{"formula": "SbAsS2I2", "sg": "Pmc21", "case": "2 + 2 superlattice", "xc": "r2SCAN+D3(BJ)", "As–neighbour distance averaged over the 3 closest atoms [Å]": 2.472}